Simulation summary

## vitreous InGaZnO4, one Ne atom, at one cell's bottleneck, in a ring of 2 Ga, 2 In, 1 Zn and 5 O atoms, centred 1.79 Å from the nearest atom of the undisturbed glass, closest contact Ne to O 2.31 Å
r2SCAN+rVV10 results
remark: a learned potential made the glass; bonds of the glass change
hop length: 4.9 angstrom
max. net displacement of a matrix atom in the diffusion jump: 1.1 angstrom
E_m of that single hop from its higher-energy site (coarser settings): 0.73 eV
E_TS − E(deeper site) for that single hop at coarser settings: 1.41 eV

## vitreous Sc2O3, one He atom, at one cell's bottleneck, in a ring of 3 Sc and 3 O atoms, centred 1.82 Å from the nearest atom of the undisturbed glass, closest contact He to O 2.01 Å
r2SCAN+rVV10 results
remark: a learned potential made the glass
hop length: 3.1 angstrom
max. net displacement of a matrix atom in the diffusion jump: 0.2 angstrom
E_m of that single hop from its higher-energy site (coarser settings): 0.90 eV
E_TS − E(deeper site) for that single hop at coarser settings: 1.08 eV

## vitreous MgSiO3, one Ar atom, at one cell's bottleneck, in a ring of 3 Mg, 3 Si and 6 O atoms, centred 1.05 Å from the nearest atom of the undisturbed glass, closest contact Ar to Mg 2.29 Å
r2SCAN+rVV10 results
remark: a learned potential made the glass; bonds of the glass change; a lower path may be missing
hop length: 3.5 angstrom
max. net displacement of a matrix atom in the diffusion jump: 1.7 angstrom
E_m of that single hop from its higher-energy site (coarser settings): 0.36 eV
E_TS − E(deeper site) for that single hop at coarser settings: 3.01 eV

## amorphous Ga2O3, one triplet O2 molecule, at one cell's bottleneck, centred 1.44 Å from the nearest atom of the undisturbed glass, closest contact O to Ga 2.16 Å
r2SCAN+rVV10 results
remark: a learned potential made the glass; bonds of the glass change; the search can miss sites where the gas takes an electron or reacts; the gas only turns or shifts at the saddle; the gas is partly an ion, which semilocal DFT favours; some of the gas's spin passes to the glass; the barrier is only a lower bound for its path; a lower path may be missing
hop length: 0.2 angstrom
max. net displacement of a matrix atom in the diffusion jump: 1.3 angstrom
E_m of that single hop from its higher-energy site (coarser settings): 0.22 eV
E_TS − E(deeper site) for that single hop at coarser settings: 0.74 eV

## vitreous As2Se3, one N2 molecule, at one supercell's bottleneck, with a closest N–Se contact of 2.76 Å and its centre 2.36 Å from the nearest atom of the empty host
r2SCAN+rVV10 results
remark: a learned potential made the glass; one of the path's saddles is unconfirmed, so the barrier may be too low; a lower path may be missing
hop length: 6.0 angstrom
max. net displacement of a matrix atom in the diffusion jump: 1.4 angstrom
E_m of that single hop from its higher-energy site (coarser settings): 0.39 eV
E_TS − E(deeper site) for that single hop at coarser settings: 0.66 eV

## amorphous LaAlO3, one Ar atom, at one cell's bottleneck, in a ring of 4 Al, 2 La and 6 O atoms, centred 1.13 Å from the nearest atom of the undisturbed glass, closest contact Ar to O 2.59 Å
r2SCAN+rVV10 results
remark: a learned potential made the glass; bonds of the glass change
hop length: 4.6 angstrom
max. net displacement of a matrix atom in the diffusion jump: 0.9 angstrom
E_m of that single hop from its higher-energy site (coarser settings): 0.76 eV
E_TS − E(deeper site) for that single hop at coarser settings: 1.72 eV

## vitreous GeSe, one He atom, at one supercell's bottleneck, with a closest He–Ge contact of 2.47 Å and its centre 1.94 Å from the nearest atom of the empty host
r2SCAN+rVV10 results
remark: a learned potential made the glass
hop length: 4.7 angstrom
max. net displacement of a matrix atom in the diffusion jump: 0.6 angstrom
E_m of that single hop from its higher-energy site (coarser settings): 0.40 eV
E_TS − E(deeper site) for that single hop at coarser settings: 0.51 eV

## amorphous SiOₓ with x = 1.5 (modelled as Si44O66), one triplet O2 molecule, at one cell's bottleneck, in a ring of 7 Si and 5 O atoms, centred 1.99 Å from the nearest atom of the undisturbed glass, closest contact O to O 2.43 Å
r2SCAN+rVV10 results
remark: the glass is a bond-switching model; the search can miss sites where the gas takes an electron or reacts
hop length: 6.4 angstrom
max. net displacement of a matrix atom in the diffusion jump: 0.1 angstrom
E_m of that single hop from its higher-energy site (coarser settings): 1.11 eV
E_TS − E(deeper site) for that single hop at coarser settings: 1.21 eV

## amorphous La2Si2O7, one H2 molecule, at one cell's bottleneck, in a ring of 3 La, 1 Si and 4 O atoms, centred 1.73 Å from the nearest atom of the undisturbed glass, closest contact H to O 1.99 Å
r2SCAN+rVV10 results
remark: a learned potential made the glass; bonds of the glass change; a lower path may be missing
hop length: 1.8 angstrom
max. net displacement of a matrix atom in the diffusion jump: 1.9 angstrom
E_m of that single hop from its higher-energy site (coarser settings): 0.32 eV
E_TS − E(deeper site) for that single hop at coarser settings: 0.45 eV

## amorphous TiSi2O6, one NH3 molecule, at one cell's bottleneck, in a ring of 1 Ti, 7 Si and 8 O atoms, centred 1.71 Å from the nearest atom of the undisturbed glass, closest contact H to O 1.98 Å
r2SCAN+rVV10 results
remark: a learned potential made the glass; a lower path may be missing
hop length: 4.1 angstrom
max. net displacement of a matrix atom in the diffusion jump: 1.2 angstrom
E_m of that single hop from its higher-energy site (coarser settings): 0.65 eV
E_TS − E(deeper site) for that single hop at coarser settings: 1.64 eV

## vitreous HfAl2O5, one Kr atom, at one cell's bottleneck, in a ring of 5 Al and 5 O atoms, centred 1.17 Å from the nearest atom of the undisturbed glass, closest contact Kr to Al 2.48 Å
r2SCAN+rVV10 results
remark: a learned potential made the glass; bonds of the glass change; a lower path may be missing
hop length: 3.1 angstrom
max. net displacement of a matrix atom in the diffusion jump: 1.7 angstrom
E_m of that single hop from its higher-energy site (coarser settings): 1.22 eV
E_TS − E(deeper site) for that single hop at coarser settings: 1.82 eV